DFT results

* amorphous SiO2 with 4.1 OH/nm², reaction O-H* + HfCp2Cl2 → O-Hf(C5H5)Cl2* + CpH (HfCp2Cl2 = dichlorobis(cyclopentadienyl)hafnium), 10 Pa gas pressure, 1.45 nm² cell: transition-state theory on r²SCAN+rVV10 (remark: this method missed its lab check on sticking probabilities; a higher saddle may lie on the way; includes a surface proton's move; one patch of a glass that a learned potential made; the adsorbed and transition states count from slightly different forms of the surface; the slab has a lower form; with estimated vibrations) log10 of the net rate per site in s⁻¹ at 150 °C, ignoring competing reactions -3.8, log10 of the net rate per site in s⁻¹ at 250 °C, ignoring competing reactions -3.4, log10 of the net rate per site in s⁻¹ at 350 °C, ignoring competing reactions -3.4, log10 of the net rate per site in s⁻¹ at 450 °C, ignoring competing reactions -3.3
* gaseous BCl3(NCMe), name: (acetonitrile)trichloroboron: CCSD(T)//ωB97X-D3(BJ) (remark: not checked against measurements) ionization energy without geometry relaxation 10.24 eV, adiabatic IE 9.72 eV, adiabatic electron affinity Eea 1.28 eV, anion VDE 2.85 eV
* interstitial H in amorphous In-Zn-O with an In/Zn atomic ratio of 2/1, In–H–In bridge in charge state -1, bonds of 1.82 and 1.87 Å, min. H···O separation 2.56 Å: DFT-r2SCAN (remark: a learned potential made the glass; this method's wavenumbers just missed their lab check) highest H vibrational frequency in the harmonic approximation 1763 cm⁻¹, Bader atomic charge of H -0.44 e
* Langmuir–Hinshelwood step RhF6* + BH2* → RhF5* + BH2F* on Rh(111): harmonic transition-state theory on optB88-vdW//rev-vdW-DF2 (remark: the same calculation in rev-vdW-DF2 missed its lab check on barriers; further bonds break past the saddle) log10 of the forward rate constant in s⁻¹ at 200 °C, per site at unit coverages 9.0, log10 of the forward rate constant in s⁻¹ at 300 °C, per site at unit coverages 9.7, log10 of the forward rate constant in s⁻¹ at 400 °C, per site at unit coverages 10.2, log10 of the reverse rate constant in s⁻¹ at 300 °C, per site at unit coverages 1.4
* the gas-phase dissociation AsH2Et⁺ → AsHEt + H⁺: ωB97M-V//ωB97X-D3(BJ) (remark: not checked against measurements) fragmentation energy at 0 K 7.75 eV
* gas-phase electron-impact dissociative ionization MnOF2 + e⁻ → O⁺ + MnF2 + 2e⁻: ωB97M-V//ωB97X-D3(BJ) (remark: not checked against measurements; the double hybrid and the other functionals disagree) thermochemical threshold at 0 K 16.23 eV
* boron diffusion in bulk body-centered cubic molybdenum: DFT-r2SCAN (remark: this method missed its lab check) migration barrier of the interstitial B 1.28 eV
* an O vacancy near the interface of Al2O3 on Ga-terminated GaAs(001), 1.1 Å into the amorphous Al2O3 from interface 1, the upper cation-terminated (001) face of GaAs against Al2O3, total charge +1, reaction: H in the O vacancy → the vacancy + H on a nearby anion: DFT-r2SCAN (remark: one path at one site in one model; only H's modes are counted; not checked against measurements) zero-point vibrational energy (ZPVE) correction to the forward barrier height, with H -0.066 eV, zero-point energy contribution to the forward reaction barrier for deuterium -0.046 eV, zero-point energy correction to the reverse barrier for hydrogen -0.182 eV, ΔZPE of the reverse barrier with deuterium -0.129 eV, ZPE(final state) − ZPE(initial state), H isotope 0.117 eV, ZPE correction to the reaction energy (D) 0.083 eV
* the gas-phase dissociative ionization e⁻ + As2H4 → AsH2⁺ + AsH2 + 2 e⁻, parent molecule: diarsane: r²SCAN-D4//ωB97X-D3(BJ) thermochemical threshold at 0 K 11.66 eV
* amorphous mixed oxide of indium, gallium and zinc in the atomic proportions 10:1:1, O atom (bonded to 4 In; 2.77 Å from the defect) at interstitial H (charge -1; as H on metal; nearest metals In at 1.8 Å, In at 2.1 Å, In at 2.8 Å, In at 2.8 Å and In at 2.8 Å): DFT-r2SCAN (remark: not checked against measurements; a learned potential made the glass; usually not the lowest form at this charge; without the cell's charged background, about 0.2 eV higher per unit of positive charge; with the core hole its sign may differ) initial-state ΔBE(O 1s) vs. the O mean in the defect-free film -0.08 eV, initial-state O 1s core-level binding energy shift relative to the same atom in the defect-free structure 0.06 eV
* bare Ru(0001), band of the bend of CH bonded to two C and Ru (mixed with the bend of NH bonded to C and Ru; C-C stretch of CH bonded to two C and Ru; the 4th highest in wavenumber of 7 such; 3 modes per cell) at the reacting site after the step aniline → NHPh* + H* (aniline dissociates at a bond to H), 1.0 nm² cell: rev-vdW-DF2 (remark: such values missed their lab check in r2SCAN+rVV10; the product may have lower forms) ω_harm (intensity-weighted mean) 1095 cm⁻¹
* hydrogenated amorphous silicon carbonitride (SiCN:H) with 39% H (modelled as Si36N22C28H54), one N2 molecule, at one cell's lowest site, centred 3 Å from the nearest atom of the undisturbed glass, closest contact N to H 2.77 Å, at rest: r²SCAN+rVV10 (remark: the glass is a bond-switching model) highest harmonic eigenfrequency of the guest with the glass immobilised 2490 cm⁻¹, guest harm. vib. freq. (2nd highest, glass fixed) 80 cm⁻¹, rigid-host harmonic frequency ω of guest mode 3 (in descending order of frequency) 70 cm⁻¹, 4th highest harmonic frequency of the guest (host atoms fixed) 60 cm⁻¹, 5th highest harmonic frequency of the guest (host atoms fixed) 40 cm⁻¹, 6th highest harmonic frequency of the guest (host atoms fixed) 40 cm⁻¹
* Be–Se pair (neutral atoms, isolated), lowest state found, E(AB) − E(A) − E(B): scalar-relativistic MP2 (remark: not checked against measurements) interatomic potential at 0.8 Å 67.76 eV, interatomic potential at 0.9 Å 44.36 eV, interatomic potential at 1 Å 29.07 eV, interatomic potential at 1.1 Å 18.32 eV, interatomic potential at 1.2 Å 10.64 eV, interatomic potential at 1.3 Å 5.301 eV
* gaseous RhCp, name: (cyclopentadienyl)rhodium: ωB97M-V//ωB97X-D3(BJ) (remark: not checked against measurements) ionization energy without geometry relaxation 6.71 eV, adiabatic IE 6.57 eV, vertical electron affinity 0.44 eV, adiabatic electron affinity Eea 0.50 eV, anion VDE 0.51 eV
* bare α-Al2O3(0001), Cl atom (bonded to Al of the surface) of reacted Cl2 (split into Cl (on O) and Cl (on Al)), coverage 0.73 per nm²: PBEsol ΔSCF on r²SCAN+rVV10 geometries (remark: not checked against measurements; other products may be lower) Cl 2p3/2 CLS vs. Cl-bonded Cl in gas-phase Cl2 -5.05 eV
* vapor-phase conversion of TiI4 and SiH3 into TiI3 and SiH3I by an abstraction mechanism: ωB97X-D3(BJ) Ti Hirshfeld charge (first product) 0.28 e, r_Si–I (new bond in product 2) 2.42 Å, MBO of the newly formed Si–I bond in product 2 1.14, Hirshfeld charge on Si in the second product 0.28 e
* Hf–Ta pair (neutral atoms, isolated), lowest state found, E(AB) − E(A) − E(B): scalar-relativistic ωB97M-V (remark: not checked against measurements; lacks spin-orbit coupling, which matters here) interatomic potential at 1.1 Å 155.0 eV, interatomic potential at 1.2 Å 94.98 eV, interatomic potential at 1.3 Å 58.22 eV, interatomic potential at 1.4 Å 35.07 eV, interatomic potential at 1.5 Å 20.65 eV, interatomic potential at 1.6 Å 11.81 eV
* gaseous BH3, 10 Pa in 100 Pa of N2: unimolecular rate theory on ωB97M-V//PBE0-D3(BJ) (remark: this method missed its lab check on main-group rates; the vapour is mostly oligomers, which may decompose faster; faster routes may be missing) log10 of the total one-step unimolecular decomposition rate by way of monomers in s⁻¹ (100 °C) -44.9, log10 of the total one-step unimolecular decomposition rate by way of monomers in s⁻¹ (200 °C) -31.9, log10 of the total one-step unimolecular decomposition rate by way of monomers in s⁻¹ (300 °C) -23.5, log10 of the total one-step unimolecular decomposition rate by way of monomers in s⁻¹ (400 °C) -17.6
* an isolated pair of neutral S and Sr atoms, lowest electronic state found, relative to the separate atoms: scalar-relativistic LDA (remark: not checked against measurements) interatomic potential at 1.1 Å 78.60 eV, interatomic potential at 1.2 Å 51.01 eV, interatomic potential at 1.3 Å 33.23 eV, interatomic potential at 1.4 Å 21.98 eV, interatomic potential at 1.5 Å 14.21 eV, interatomic potential at 1.6 Å 8.676 eV
* gas-phase reaction SiMe3(NEtMe) → SiMe3 + NEtMe: a collision-limit estimate on ωB97M-V//PBE0-D3(BJ) (remark: not checked against measurements) log10 k∞ (s⁻¹), upper bound, 200 °C -24.4, log10 k∞ (s⁻¹), upper bound, 300 °C -16.7, log10 k∞ (s⁻¹), upper bound, 400 °C -11.3
* F_O in amorphous In-Ga-Zn-O (In:Ga:Zn = 2:1:2), in place of an O atom that had two Ga neighbors at 1.82 and 1.85 Å and one Zn neighbor at 1.98 Å: HISS (remark: a learned potential made the glass; not checked against measurements; one site in one model) reaction energy ΔE for V_O (charge 0) + ½F2 → filled site (charge +1) with EF at the conduction band minimum (negative if favourable) -4.73 eV, reaction energy ΔE for V_O (charge +2) + ½F2 → filled site (charge +1) with EF at the conduction band minimum (negative if favourable) -4.58 eV
* interstitial H near the interface of SiO2 on Si0.5Ge0.5(001) strained to Si, 8.4 Å into the Si0.5Ge0.5 from interface 1, bonded to 1 Ge + 1 Si at charge +1, bonded to 1 Si at charge -1: DFT-HSE06 (remark: one site in one model; this method missed its lab check) effective Hubbard correlation energy U of the defect at charge 0 -0.57 eV
* m-HfO2, point defect B_{i}, total magnetization (μB): 0 for q = -1, 1 for q = -2: HISS (remark: one charge is never the lowest (negative U); such values missed their lab check) vertical photoionisation energy for electron release from charge state -2 2.38 eV
* wet-chemical scission of the gallium silicate model compound Ga(OH)2(H2O)–OSi(OH)3 at its Ga–O linkage by HF combined with H3O⁺ in aqueous medium, 3 extra explicit H2O, [preassociated etchant] = 1 M, via initial coordination of the entering group to the metal: ωB97M-V/SMD//B3LYP-D4 (remark: this method missed its lab check; includes the metal's uptake of water; the metal may hold too few waters; forms with a further bridge, which can be much lower, were left out) G(reactant complex) − G(separated reactants) at 25 °C -25.2 kJ/mol, activation free energy ΔG‡ from the isolated reactants to TS1 at 25 °C (H transfer with formation of the Ga-F bond) -9.6 kJ/mol, free energy of intermediate 1 (bond not yet cleaved, new ligand other than water bound to the metal) at 25 °C with respect to the separated reactants -61.0 kJ/mol, ΔG of TS2 vs. separated reactants (H transfer, 25 °C) -21.3 kJ/mol, free energy of intermediate 2, with the bond unbroken and a new non-aqua ligand on the metal centre, relative to the isolated reactants at 25 °C -31.5 kJ/mol, TS3 free energy vs. free reactants (Ga-O bond rupture, 25 °C) -22.4 kJ/mol
* one Sc atom on a perfect, vacancy-free 1T-TiS2 ML sheet (freestanding): rev-vdW-DF2 on r²SCAN+rVV10 geometries (remark: not checked against measurements) penetration barrier through the sheet from the landing site 2.59 eV
* acid hydrolysis of the Si–O bond in the SiO2 cluster model Si(OSiH3)(OH)F-OSiH3 by aqueous H3O⁺, associative pathway, 3 additional explicit waters, etchant concentration 1 mol/L: r²SCAN-D4/SMD//B3LYP-D4 (remark: this method missed its lab check; probably too high, as the hydronium must stay beside the bond) G(reactant complex) − G(separated reactants) at 25 °C 32.2 kJ/mol, Gibbs free energy change at 25 °C from the separated reactants to transition state 1 (Si-O bond-forming step) 62.3 kJ/mol, G_rel of the 1st intermediate (adduct, T = 25 °C, referenced to separated reactants) 62.0 kJ/mol, Gibbs free energy of TS2 (2 H transfers) relative to the separated reactants at 25 °C 73.0 kJ/mol, Gibbs free energy of the second intermediate (adduct) relative to the separated reactants at 25 °C 74.8 kJ/mol, TS3 free energy vs. free reactants (Si-O bond rupture, 25 °C) 77.5 kJ/mol
* elementary step CHNH* → HCN* + H* at the Ni/Si-terminated (111) surface of NiSi: harmonic transition-state theory on optB88-vdW//rev-vdW-DF2 (remark: the same calculation in rev-vdW-DF2 missed its lab check on barriers) lg(k_fwd/s⁻¹) at 200 °C 0.6, lg(k_fwd/s⁻¹) at 300 °C 3.0, lg(k_fwd/s⁻¹) at 400 °C 4.6, log10 of the reverse rate constant in s⁻¹ at 300 °C, per site at unit coverages -0.5
* a shorted capacitor of tetragonal (P4mm) BaTiO3 (001) between Pt(001) electrodes, 21 cation planes thick, ending in TiO2, fcc Pt strained to fit the film, abrupt single-domain model, planes counted from the interface that the polarization points away from: r²SCAN+rVV10 (remark: not checked against measurements) plane-resolved DOS at E = EF in cation plane no. 1 0.12 per eV per cation, plane-resolved DOS at E = EF in cation plane no. 2 0.0078 per eV per cation, plane-resolved DOS at E = EF in cation plane no. 3 0.010 per eV per cation, plane-resolved DOS at E = EF in cation plane no. 4 0.00022 per eV per cation, plane-resolved DOS at E = EF in cation plane no. 5 0.00080 per eV per cation, plane-resolved DOS at E = EF in cation plane no. 6 1.1e-05 per eV per cation
* amorphous mixed oxide of indium, gallium and zinc in the atomic proportions 1:1:2, O atom (bonded to 1 In and 2 Zn; 3.58 Å from the defect) at interstitial H (charge -1; as H on metal; nearest metals Ga at 1.6 Å, Zn at 1.9 Å, Zn at 2.3 Å, In at 3.0 Å and Zn at 3.2 Å): DFT-r2SCAN (remark: such values missed their lab check; a learned potential made the glass; usually not the lowest form at this charge; includes a lasting rearrangement of the glass) C_Q(¹⁷O) 3.58 MHz, ηQ 0.71
* SiHCl2 on Si-terminated tetragonal MoSi2(112) with 19.4 preadsorbed Mo atoms per nm², simulation cell of 1.24 nm² in the surface plane: r²SCAN+rVV10//rev-vdW-DF2 (remark: the same calculation in rev-vdW-DF2 missed its lab check on clean surfaces; a pose with a barely broken bond is lower; an adsorbed state may be short-lived) energy of formation from HCl(g), SiH4(g) and H2(g) -4.62 eV
* a-InGaZnO4 at a low density of 4.75 g/cm³, O atom (bonded to 2 In and 1 Zn; 1.70 Å from the defect) at interstitial H (charge +1; as a hydroxyl; nearest metals Ga at 2.5 Å, Ga at 2.5 Å, Zn at 2.6 Å, In at 2.9 Å and In at 3.2 Å): LAK on r²SCAN geometries (remark: such values missed their lab check; a learned potential made the glass; the structure isn't a minimum in HSE06) C_Q(¹⁷O) -3.07 MHz
* amorphous mixed oxide of indium, gallium and zinc in the atomic proportions 4:2:3, O atom (bonded to 1 In, 1 Ga and 1 Zn; 3.68 Å from the defect) at an O vacancy (charge +2; the missing O was bonded to 2 In and 2 Zn; nearest metals Zn at 2.3 Å, In at 2.5 Å, Zn at 2.6 Å, In at 3.1 Å and In at 3.3 Å): DFT-r2SCAN (remark: not checked against measurements; a learned potential made the glass; without the cell's charged background, about 0.2 eV higher per unit of positive charge; with the core hole its sign may differ) initial-state ΔBE(O 1s) vs. the O mean in the defect-free film 0.28 eV, initial-state O 1s core-level binding energy shift relative to the same atom in the defect-free structure 0.25 eV